First-principles data

We ran r2SCAN+rVV10 shifted to the HSE06 gap on C6H4N10S2Zn (space group C2/c) and found that its refractive index at 589 nm (perpendicular to the bc plane) is 1.79, its refractive index at 589 nm (along b) is 1.93 and its refractive index at 589 nm (along c) is 2.16.
We ran r2SCAN+rVV10 shifted to the HSE06 gap on CsRbOsO4 (space group I-4, tetragonal) and found that its refractive index at 589 nm (across c) is 1.89 and its refractive index at 589 nm (along c) is 1.64.
We ran r2SCAN shifted to the HSE06 gap on LiN3·H2O (space group P63/mcm, hexagonal) and found that its refractive index at 589 nm (across c) is 1.93 and its refractive index at 589 nm (along c) is 1.44.
When RbSb2Se4 (space group P-1, triclinic) is calculated with r2SCAN+rVV10 shifted to the HSE06 gap, the refractive index at 589 nm (at 13° from a) is 3.50, the refractive index at 589 nm (at 33° from c) is 4.04 and the refractive index at 589 nm (at 28° from b) is 4.49.
We ran r2SCAN shifted to the HSE06 gap on Rb4BeO3 (space group P-1, triclinic) and found that its refractive index at 589 nm (at 53° from b) is 1.73, its refractive index at 589 nm (at 12° from c) is 1.74 and its refractive index at 589 nm (at 28° from a) is 1.77.
When SrSn(PO4)2 (space group P-3) is calculated with r2SCAN shifted to the HSE06 gap, the refractive index at 589 nm (across c) is 1.67 and the refractive index at 589 nm (along c) is 1.72.
We ran r2SCAN+rVV10 shifted to the HSE06 gap on C4H10N12O8 (space group C2/c) and found that its refractive index at 589 nm (at 19° from c) is 1.68, its refractive index at 589 nm (along b) is 1.75 and its refractive index at 589 nm (at 17° from a) is 1.84.
When K2NdAcO4 (space group P2/m, monoclinic) is calculated with r2SCAN shifted to the HSE06 gap, the refractive index at 589 nm (perpendicular to the ab plane) is 1.80, the refractive index at 589 nm (along b) is 1.89 and the refractive index at 589 nm (along a) is 1.89.